Simulation summary

Q: What does r²SCAN+rVV10 give for monoclinic LiLu₂Te₃ (C2/m)?
A: The volume is 27 Å³ per atom.